Calculated properties

cubic MnZrF₆ in Fm-3m
functional: r²SCAN+U
field gradient's asymmetry (F): 0.00